[PBEsol] NbMoAs₃ (space group C2/m), silicon dopant on an arsenic site (next to 3 Mo and 1 Nb), site fraction 1/18: mean density of states in a window of roughly ±0.4 eV centred on EF = 0.448 states/eV per atom